Calculations on Y incorporated on the Zr sublattice in B4 V1 Zr1 (P6/mmm) (substituted fraction x = 1/4) with PBEsol yield a D(E) averaged from about 0.4 eV below to about 0.4 eV above EF of 0.285 states/eV per atom.